Calculated properties

When an O atom (bonded to 3 In and 1 Zn; 3.20 Å from the defect) at an O vacancy holding one H (charge -1; as H on metal; the missing O was bonded to 2 In, 1 Ga and 1 Zn; nearest metals In at 1.6 Å, In at 2.0 Å, Zn at 2.2 Å, Ga at 3.3 Å and Ga at 3.4 Å) in amorphous InGaZnO4 is calculated with HSE06 on r2SCAN geometries (remark: such values missed their lab check; a learned potential made the glass; metals trap two of the electrons, and in HSE06 such forms are almost never as stable as charge +1), the ¹⁷O quadrupole coupling C_Q (eQV_zz/h) is 1.49 MHz.